- CdZn2O3 [P21], Ni dopant on a Zn site (NiZn) (site 2 of 2), site fraction 1/8: DFT-PBEsol (remark: doubtful: it relaxed to a cell whose proportions differ from the given one's by over 8%) net μ_spin per cell 2.125 μB, highest spin magnetic moment among all atomic sites 1.501 μB
- Zn2GaAl3O8 [R-3m], Li dopant on a Zn site (LiZn), site fraction 1/4: PBE+D3(BJ) (remark: doubtful) net μ_spin per cell 0.000 μB, highest spin magnetic moment among all atomic sites 0.000 μB
- ordered Hf0.5Zr0.5O2 [Cmmm], neutral vacant Zr site (VZr), supercell size: 24 atoms: DFT-PBE (remark: doubtful) net μ_spin per cell 3.989 μB
- GeC [R3m], neutral vacant Ge site (VGe) (site 4 of 5), supercell size: 30 atoms: DFT (LDA) (remark: doubtful: the moment doesn't fit the electron count, so bands are partly filled on this k-mesh) net μ_spin per cell 1.686 μB, highest spin magnetic moment among all atomic sites 0.656 μB
- Ga5AlP4As2 [P3m1], neutral Ga vacancy (site 2 of 5), 36-atom cell: WC (remark: doubtful) net μ_spin per cell 0.123 μB, highest spin magnetic moment among all atomic sites 0.024 μB
- CaMgF4 [P4/mmm], Na substituting for Ca, 1 in 4: DFT-r2SCAN net μ_spin per cell 1 μB, highest spin magnetic moment among all atomic sites 0.082 μB
- ZnSiN2 [R3m], neutral N vacancy (next to 3 Si and 1 Zn), under -1.2% of biaxial strain in the (0001) plane (on the ordered crystal's own axes), 28-atom cell: DFT-r2SCAN net μ_spin per cell 1 μB, highest spin magnetic moment among all atomic sites 0.110 μB
- antifluorite Li2Se, Cl dopant on a Se site (ClSe), site fraction 1/16: DFT-r2SCAN (remark: doubtful) net μ_spin per cell 0.081 μB, highest spin magnetic moment among all atomic sites 0.001 μB
- ZrVF6 [I4/mmm], La dopant on a Zr site (La_{Zr}), site fraction 1/4: DFT-PBEsol (remark: doubtful) net μ_spin per cell 0.430 μB, highest spin magnetic moment among all atomic sites 1.922 μB
- cubic RbCaF3, neutral vacant Rb site (VRb), supercell size: 40 atoms: r2SCAN+D3(BJ)-ATM net μ_spin per cell 1 μB
- cubic BaZrO3 [Pm-3m], N dopant on an O site (NO), with 8.33% nitrogen: DFT-PBEsol net μ_spin per cell 1 μB
- Li5GaN2Te [P4/mmm], Sb dopant on a Te site (SbTe), site fraction 1/4: PBE+D3 (remark: doubtful: the moment doesn't fit the electron count, so bands are partly filled on this k-mesh) net μ_spin per cell 0.852 μB, highest spin magnetic moment among all atomic sites 0.246 μB
- Al2Se3 [Cc], Sb substituting for Se (site 1 of 3), 5.56% Sb: PBEsol+D3 (remark: doubtful) net μ_spin per cell 0.333 μB, highest spin magnetic moment among all atomic sites 0.284 μB
- ordered SnS0.5Se1.5 [P2/m], P dopant on a S site (PS), site fraction 1/4: DFT (LDA) (remark: doubtful: the moment doesn't fit the electron count, so bands are partly filled on this k-mesh) net μ_spin per cell 0.806 μB, highest spin magnetic moment among all atomic sites 0.401 μB
- Li2PdO2 [Immm], N substituting for O, 1 in 18: DFT-r2SCAN net μ_spin per cell 1 μB, highest spin magnetic moment among all atomic sites 0.434 μB
- GeSi3O8 [P-4], Sb substituting for Si (site 2 of 2), 1 in 6: DFT-r2SCAN net μ_spin per cell 1 μB, highest spin magnetic moment among all atomic sites 0.220 μB